First-principles data

Calculations on O-deficient t-HfO2 (P42/nmc) with 3.12% of O sites vacant and uncompensated (constrained to polar-phase (111) (ε_biaxial = +2%), own most stable orientation, Hf32O62 per cell) with DFT (LDA) (remark: the same calculation in r2SCAN+rVV10 missed its lab check; the tetragonal cell is distorted, and is tetragonal only on average) yield an orientationally averaged static dielectric constant, clamped cell of 32.9, a clamped static out-of-plane κ for a fourfold axis about 55° to the film normal of 28.8, a lowest principal static κ at fixed strain of 19.9, an ε_2^S (static, ε_1^S ≤ ε_2^S ≤ ε_3^S, principal values) of 36.7 and a greatest principal value of the static relative permittivity tensor at zero strain change of 42.2.
Calculations on cerium-doped ZrO2 in the polar Pca2_1 phase, Ce on 12.5% of cation sites ((001) film, biaxial strain ε = 0%, one quasi-random cation arrangement in a Zr28Ce4O64 cell) with DFT-PBEsol (remark: not checked against measurements) yield an orientationally averaged static dielectric constant, clamped cell of 29.5, an ε_⊥ (static, normal to the film plane, fixed strain) of 32.8, an average high-frequency dielectric constant ε_∞ of 5.83, a static dielectric tensor component ε_11 at fixed strain, with 1 along the long axis a of 24.8, an ε_22^S (static) of 31.0 and a static dielectric tensor component ε_33 at fixed strain, with 3 along the polar axis c of 32.8.
With DFT-PBEsol, we obtain for titanium-doped HfO2 in the polar Pca2_1 phase, Ti on 6.25% of cation sites ((001) film, biaxial strain ε = 0%, one quasi-random cation arrangement in a Hf30Ti2O64 cell) (remark: not checked against measurements) an orientationally averaged static dielectric constant, clamped cell of 24.5, an ε_⊥ (static, normal to the film plane, fixed strain) of 24.5, an average high-frequency dielectric constant ε_∞ of 5.29, a static dielectric tensor component ε_11 at fixed strain, with 1 along the long axis a of 21.7, an ε_22^S (static) of 27.4 and a static dielectric tensor component ε_33 at fixed strain, with 3 along the polar axis c of 24.5.
Calculations on polar o-phase (Pca21) Hf0.5Zr0.5O2 containing uncompensated O vacancies at a site concentration of 3.12% ((001) film, biaxial strain ε = 0%, one quasi-random cation arrangement in a Hf16Zr16O62 cell) with DFT-PBEsol (remark: not checked against measurements) yield an orientationally averaged static dielectric constant, clamped cell of 24.1, an ε_⊥ (static, normal to the film plane, fixed strain) of 24.4, an average high-frequency dielectric constant ε_∞ of 5.81, a static dielectric tensor component ε_11 at fixed strain, with 1 along the long axis a of 21.6, an ε_22^S (static) of 26.4 and a static dielectric tensor component ε_33 at fixed strain, with 3 along the polar axis c of 24.4.
Calculations on Hf0.5Zr0.5O2 with tungsten on 12.5% of its cation sites and charge-compensating vacancies on 6.25% of its cation sites, in the polar orthorhombic Pca2_1 phase (zero pressure, one Zr14Hf12W4O64 SQS) with DFT (LDA) yield an orientationally averaged static dielectric constant, clamped cell of 27.7, a static dielectric tensor component ε_11 at fixed strain, with 1 along the long axis a of 23.1, an ε_22^S (static) of 28.1 and a static dielectric tensor component ε_33 at fixed strain, with 3 along the polar axis c of 31.9.
With DFT-PBEsol, we obtain for rutile TiO2 with 1 Ti replaced by Sc and 1 by Ta in a supercell of 16 formula units (lowest arrangement found, stress-free, space group Fmm2, the ideal rutile cell's axes a ≤ b, single domain at 0 K and fixed strain) (remark: the same calculation in r2SCAN+rVV10 missed its lab check; a very soft mode makes the permittivity uncertain along one axis; functionals disagree over twofold along one direction; functionals disagree on how polar it is; the cell is polar, so this may be a frozen ferroelectric's response; undoped rutile TiO2 comes out much too soft) a directionally averaged static relative permittivity ε_r of 550, a static relative permittivity along the a axis of 710, a static dielectric constant along b of 710 and a static dielectric tensor component ε_cc of 248.
Calculations on orthorhombic Pca2_1 ZrO2:Sc (6.25% of cation sites) with compensating vacancies on 1.56% and additional uncompensated vacancies on 3.12% of the O sites (zero pressure, one Zr30Sc2O61 SQS) with DFT (LDA) (remark: not checked against measurements) yield an orientationally averaged static dielectric constant, clamped cell of 25.4, an average high-frequency dielectric constant ε_∞ of 6.04, a static dielectric tensor component ε_11 at fixed strain, with 1 along the long axis a of 21.4, an ε_22^S (static) of 26.2 and a static dielectric tensor component ε_33 at fixed strain, with 3 along the polar axis c of 28.6.
Calculations on P42/nmc ZrO2 containing 12.5 cation% Y, 6.25 cation% Ge and compensating vacancies on 3.12% of O sites (zero pressure, one Zr26Y4Ge2O62 SQS) with DFT-PBEsol (remark: the same calculation in r2SCAN+rVV10 missed its lab check) yield an orientationally averaged static dielectric constant, clamped cell of 37.0, a lowest principal static κ at fixed strain of 29.0, an ε_2^S (static, ε_1^S ≤ ε_2^S ≤ ε_3^S, principal values) of 37.0 and a greatest principal value of the static relative permittivity tensor at zero strain change of 44.9.
Calculations on perovskite BaTiO3 with 4 Hf for Ti in 8 formula units (one quasi-random cell, stress-free, space group Cc, pseudocubic axes a ≤ b ≤ c, single domain at 0 K and fixed strain) with DFT-PBEsol (remark: the same calculation in r2SCAN+rVV10 missed its lab check; the cell is polar, so this may be a frozen ferroelectric's response) yield a directionally averaged static relative permittivity ε_r of 61.5, a static relative permittivity along the a axis of 58.0, a static dielectric constant along b of 63.3 and a static dielectric tensor component ε_cc of 63.3.
With DFT-HSE06, we obtain for aluminum-doped tetragonal Hf0.75Zr0.25O2 (space group P42/nmc) with Al on 12.5% of its cation sites and compensating vacancies on 3.12% of its O sites (zero pressure, one Hf21Zr7Al4O62 SQS) (remark: the same calculation in r2SCAN+rVV10 missed its lab check; the tetragonal cell is distorted, and is tetragonal only on average) an orientationally averaged static dielectric constant, clamped cell of 32.5, a lowest principal static κ at fixed strain of 18.4, an ε_2^S (static, ε_1^S ≤ ε_2^S ≤ ε_3^S, principal values) of 30.2 and a greatest principal value of the static relative permittivity tensor at zero strain change of 48.8.
With DFT-PBEsol, we obtain for t-phase ZrO2 (space group P42/nmc) with 6.25 cation% Ce (Zr30Ce2O64 SQS supercell, one configuration, matched to the polar phase's (001) plane at +2% biaxial strain, own lowest-energy orientation) (remark: the same calculation in r2SCAN+rVV10 missed its lab check; the tetragonal cell is distorted, and is tetragonal only on average) an orientationally averaged static dielectric constant, clamped cell of 20.3, a static relative permittivity perpendicular to the film plane, strain held fixed, 4-fold axis lying in the plane of 22.0, a lowest principal static κ at fixed strain of 16.4, an ε_2^S (static, ε_1^S ≤ ε_2^S ≤ ε_3^S, principal values) of 21.7 and a greatest principal value of the static relative permittivity tensor at zero strain change of 22.6.
Calculations on tetragonal (P42/nmc) ZrO2 with Ga on 6.25% of the cation sites and compensating vacancies on 1.56% of the O sites (clamped to the polar phase's (111) plane at +1% biaxial strain, in its own lowest orientation, one quasi-random Zr30Ga2O63 cell) with DFT-PBEsol (remark: the same calculation in r2SCAN+rVV10 missed its lab check) yield an orientationally averaged static dielectric constant, clamped cell of 52.3, a clamped static out-of-plane κ for a fourfold axis about 55° to the film normal of 38.2, a lowest principal static κ at fixed strain of 20.6, an ε_2^S (static, ε_1^S ≤ ε_2^S ≤ ε_3^S, principal values) of 51.5 and a greatest principal value of the static relative permittivity tensor at zero strain change of 84.9.
Calculations on HfO2:Gd (Pca2₁, 6.25% cation-site substitution, 1.56% of O sites vacant for charge balance) ((001) film, biaxial strain ε = +3%, one quasi-random cation arrangement in a Hf30Gd2O63 cell) with DFT (LDA) (remark: not checked against measurements) yield an orientationally averaged static dielectric constant, clamped cell of 24.9, an ε_⊥ (static, normal to the film plane, fixed strain) of 25.0, an average high-frequency dielectric constant ε_∞ of 5.09, a static dielectric tensor component ε_11 at fixed strain, with 1 along the long axis a of 21.1, an ε_22^S (static) of 28.6 and a static dielectric tensor component ε_33 at fixed strain, with 3 along the polar axis c of 25.0.
Calculations on HfO2:Ca (Pca2₁, 3.12% cation-site substitution, 1.56% of O sites vacant for charge balance) ((111) film, biaxial strain ε = +1%, one quasi-random cation arrangement in a Hf31CaO63 cell) with r2SCAN+rVV10 (remark: not checked against measurements) yield an orientationally averaged static dielectric constant, clamped cell of 21.8, an ε_⊥ (static, normal to the film plane, fixed strain) of 21.3, an average high-frequency dielectric constant ε_∞ of 4.67, a static dielectric tensor component ε_11 at fixed strain, with 1 along the long axis a of 19.3, an ε_22^S (static) of 23.2 and a static dielectric tensor component ε_33 at fixed strain, with 3 along the polar axis c of 22.8.
Calculations on perovskite-type BaSnO3 ((001) film at +2% biaxial strain, space group Fmmm, pseudocubic axes a ≤ b, single domain at 0 K and fixed strain) with DFT-PBEsol (remark: not checked against measurements; its symmetry isn't settled; the gap is narrow, which makes responses unsure) yield a directionally averaged static relative permittivity ε_r of 23.5, a static dielectric constant perpendicular to the film of 19.7, a static relative permittivity along the a axis of 24.7, a static dielectric constant along b of 26.0 and a static dielectric tensor component ε_cc of 19.7.
With r2SCAN+rVV10, we obtain for tetragonal HfO2:Al,V (P42/nmc, 6.25% Al and 6.25% V relative to all cations) (zero pressure, one Hf28Al2V2O64 SQS) (remark: this method missed its lab check; the tetragonal cell is distorted, and is tetragonal only on average) an orientationally averaged static dielectric constant, clamped cell of 30.4, a lowest principal static κ at fixed strain of 19.1, an ε_2^S (static, ε_1^S ≤ ε_2^S ≤ ε_3^S, principal values) of 34.6 and a greatest principal value of the static relative permittivity tensor at zero strain change of 37.5.
With DFT-PBEsol, we obtain for a (110) superlattice of rutile TiO2 and HfO2 (2 and 2 cation planes in turn, stress-free, space group P-1, the ideal rutile cell's axes a ≤ b, single domain at 0 K and fixed strain) (remark: the same calculation in r2SCAN+rVV10 missed its lab check; undoped rutile TiO2 comes out much too soft) a directionally averaged static relative permittivity ε_r of 51.3, an ε_⊥(ω = 0) normal to the layers of 44.4, a static relative permittivity along the a axis of 33.8, a static dielectric constant along b of 35.1 and a static dielectric tensor component ε_cc of 85.2.
With DFT (LDA), we obtain for Pca2_1 ZrO2:(La,Gd) with 3.12% La and 3.12% Gd on the cation sublattice and 1.56% charge-compensating V_O on the O sublattice (zero pressure, one Zr30LaGdO63 SQS) an orientationally averaged static dielectric constant, clamped cell of 25.2, a static dielectric tensor component ε_11 at fixed strain, with 1 along the long axis a of 21.7, an ε_22^S (static) of 26.4 and a static dielectric tensor component ε_33 at fixed strain, with 3 along the polar axis c of 27.4.
With DFT-PBEsol, we obtain for monoclinic (P21/c) ZrO2 with Ge on 6.25% of the cation sites (clamped to the polar phase's (001) plane at +2% biaxial strain, in its own lowest orientation, one quasi-random Zr30Ge2O64 cell) (remark: not checked against measurements) an orientationally averaged static dielectric constant, clamped cell of 20.7, a static permittivity normal to the film at fixed strain, with its long axis in the film's plane and its twofold axis in the film's plane of 23.2, an average high-frequency dielectric constant ε_∞ of 5.26, a lowest principal static κ at fixed strain of 17.8, an ε_2^S (static, ε_1^S ≤ ε_2^S ≤ ε_3^S, principal values) of 21.1 and a greatest principal value of the static relative permittivity tensor at zero strain change of 23.2.
Calculations on Pca2_1 ZrO2:(Y,Ti) with 12.5% Y and 6.25% Ti on the cation sublattice and 3.12% charge-compensating V_O on the O sublattice (zero pressure, one Zr26Y4Ti2O62 SQS) with DFT-r2SCAN (remark: the polar phase is strongly distorted) yield an orientationally averaged static dielectric constant, clamped cell of 27.8, a static dielectric tensor component ε_11 at fixed strain, with 1 along the long axis a of 22.9, an ε_22^S (static) of 28.6 and a static dielectric tensor component ε_33 at fixed strain, with 3 along the polar axis c of 31.9.
With DFT (LDA), we obtain for anatase TiO2 with 1 Sb for Ti and 1 N for O in 8 formula units (lowest arrangement found, stress-free, space group Cm, the ideal anatase cell's axes a ≤ b, single domain at 0 K and fixed strain) (remark: the same calculation in r2SCAN+rVV10 missed its lab check) a directionally averaged static relative permittivity ε_r of 37.6, a static relative permittivity along the a axis of 43.9, a static dielectric constant along b of 44.0 and a static dielectric tensor component ε_cc of 24.8.
With r2SCAN+rVV10 with PBEsol's Born charges and ε∞, we obtain for a (110) superlattice of perovskite SrTiO3 and SrHfO3 (1 and 1 cation planes in turn, stress-free, space group P21, pseudocubic axes a ≤ b, single domain at 0 K and fixed strain) (remark: this method missed its lab check; the cell is polar, so this may be a frozen ferroelectric's response; omits the quantum motion that keeps real SrTiO3 non-polar) a directionally averaged static relative permittivity ε_r of 38.4, an ε_⊥(ω = 0) normal to the layers of 50.7, a static relative permittivity along the a axis of 45.8, a static dielectric constant along b of 43.9 and a static dielectric tensor component ε_cc of 25.4.
With DFT-PBEsol, we obtain for ZrO2:Mg (Pca2₁, 6.25% cation-site substitution, 3.12% of O sites vacant for charge balance) (zero pressure, one Zr30Mg2O62 SQS) (remark: linear only in small fields) an orientationally averaged static dielectric constant, clamped cell of 28.2, a static dielectric tensor component ε_11 at fixed strain, with 1 along the long axis a of 21.7, an ε_22^S (static) of 27.9 and a static dielectric tensor component ε_33 at fixed strain, with 3 along the polar axis c of 35.0.
With DFT-r2SCAN, we obtain for polar orthorhombic (Pca21) HfO2 with Mg on 3.12% of the cation sites and compensating vacancies on 1.56% of the O sites ((001) film at -1% biaxial strain, one quasi-random Hf31MgO63 cell) (remark: not checked against measurements) an orientationally averaged static dielectric constant, clamped cell of 20.5, an ε_⊥ (static, normal to the film plane, fixed strain) of 21.7, an average high-frequency dielectric constant ε_∞ of 4.64, a static dielectric tensor component ε_11 at fixed strain, with 1 along the long axis a of 18.2, an ε_22^S (static) of 21.6 and a static dielectric tensor component ε_33 at fixed strain, with 3 along the polar axis c of 21.7.
With DFT-r2SCAN, we obtain for ZrO2:Y (Pca2₁, 6.25% cation-site substitution, 1.56% of O sites vacant for charge balance) ((001) film, biaxial strain ε = +2%, one quasi-random cation arrangement in a Zr30Y2O63 cell) (remark: not checked against measurements) an orientationally averaged static dielectric constant, clamped cell of 28.8, an ε_⊥ (static, normal to the film plane, fixed strain) of 31.2, an average high-frequency dielectric constant ε_∞ of 4.93, a static dielectric tensor component ε_11 at fixed strain, with 1 along the long axis a of 22.5, an ε_22^S (static) of 32.5 and a static dielectric tensor component ε_33 at fixed strain, with 3 along the polar axis c of 31.2.
With r2SCAN+rVV10, we obtain for Hf0.5Zr0.5O2 with the monoclinic P21/c structure, Sr acceptors on 3.12% of the cation sublattice, O-site vacancies (1.56%) providing charge compensation (Zr16Hf15SrO63 SQS supercell, one configuration, matched to the polar phase's (111) plane at +1% biaxial strain, own lowest-energy orientation) (remark: not checked against measurements) an orientationally averaged static dielectric constant, clamped cell of 19.9, a clamped out-of-plane static dielectric constant, long axis tilted ~55° and 2-fold axis ~55° from the film normal, the normal lying within the obtuse angle of 21.5, an average high-frequency dielectric constant ε_∞ of 4.85, a lowest principal static κ at fixed strain of 17.6, an ε_2^S (static, ε_1^S ≤ ε_2^S ≤ ε_3^S, principal values) of 20.3 and a greatest principal value of the static relative permittivity tensor at zero strain change of 21.8.
Calculations on niobium-doped tetragonal ZrO2 (P42/nmc), 12.5% of cation sites occupied by Nb, with compensating vacancies on 3.12% of cation sites (zero pressure, one Zr27Nb4O64 SQS) with DFT (LDA) (remark: the same calculation in r2SCAN+rVV10 missed its lab check) yield an orientationally averaged static dielectric constant, clamped cell of 46.3, a lowest principal static κ at fixed strain of 21.9, an ε_2^S (static, ε_1^S ≤ ε_2^S ≤ ε_3^S, principal values) of 50.5 and a greatest principal value of the static relative permittivity tensor at zero strain change of 66.5.
With DFT-HSE06, we obtain for monoclinic (P21/c) Hf0.5Zr0.5O2 with Sm on 6.25% of the cation sites and compensating vacancies on 1.56% of the O sites (stress-free, one quasi-random Hf15Zr15Sm2O63 cell) an orientationally averaged static dielectric constant, clamped cell of 18.1, a lowest principal static κ at fixed strain of 15.7, an ε_2^S (static, ε_1^S ≤ ε_2^S ≤ ε_3^S, principal values) of 18.6 and a greatest principal value of the static relative permittivity tensor at zero strain change of 20.1.
With DFT-PBEsol, we obtain for tetragonal (P42/nmc) ZrO2 with Sn on 6.25% of the cation sites and uncompensated vacancies on 3.12% of the O sites (stress-free, one quasi-random Zr30Sn2O62 cell) (remark: the same calculation in r2SCAN+rVV10 missed its lab check) an orientationally averaged static dielectric constant, clamped cell of 43.7, a lowest principal static κ at fixed strain of 21.1, an ε_2^S (static, ε_1^S ≤ ε_2^S ≤ ε_3^S, principal values) of 53.4 and a greatest principal value of the static relative permittivity tensor at zero strain change of 56.6.
With r2SCAN+rVV10, we obtain for polar orthorhombic (Pca21) HfO2 with Ce on 6.25% of the cation sites ((001) film at +2% biaxial strain, one quasi-random Hf30Ce2O64 cell) (remark: not checked against measurements) an orientationally averaged static dielectric constant, clamped cell of 24.5, an ε_⊥ (static, normal to the film plane, fixed strain) of 24.8, an average high-frequency dielectric constant ε_∞ of 4.88, a static dielectric tensor component ε_11 at fixed strain, with 1 along the long axis a of 21.1, an ε_22^S (static) of 27.7 and a static dielectric tensor component ε_33 at fixed strain, with 3 along the polar axis c of 24.8.
Calculations on Pca2₁ Hf0.75Zr0.25O2 (zero pressure, one Hf24Zr8O64 SQS) with DFT (LDA) yield an orientationally averaged static dielectric constant, clamped cell of 21.9, a static dielectric tensor component ε_11 at fixed strain, with 1 along the long axis a of 19.5, an ε_22^S (static) of 24.3 and a static dielectric tensor component ε_33 at fixed strain, with 3 along the polar axis c of 21.9.
Calculations on 50 cat.% Zr-doped tetragonal HfO2 (P42/nmc), dopants filling adjacent cation planes in turn normal to the polar-phase b axis (Hf16Zr16O64 supercell, cell shape and volume relaxed to zero stress) with DFT-PBEsol (remark: the same calculation in r2SCAN+rVV10 missed its lab check; functionals disagree widely) yield an orientationally averaged static dielectric constant, clamped cell of 63.8, a lowest principal static κ at fixed strain of 18.8, an ε_2^S (static, ε_1^S ≤ ε_2^S ≤ ε_3^S, principal values) of 84.3 and a greatest principal value of the static relative permittivity tensor at zero strain change of 88.2.